First-principles data

a shorted capacitor of polar (Pca21) Hf0.5Zr0.5O2 (001) between Mo(110) electrodes, 8 cation planes thick, ordered alloy, bcc Mo strained to fit the film, abrupt single-domain model, polarization counted from cubic fluorite, with Pt in place of the metal of the electrode's first plane at its top interface, polarized away from the top interface, planes counted from the interface that the polarization points away from / r2SCAN+rVV10 (remark: not checked against measurements; an electrode reconstructed) / average cation Bader charge in cation layer 1 2.60 e / average cation Bader charge in cation layer 2 2.67 e / average cation Bader charge in cation layer 3 2.67 e / average cation Bader charge in cation layer 4 2.67 e / average cation Bader charge in cation layer 5 2.67 e / average cation Bader charge in cation layer 6 2.67 e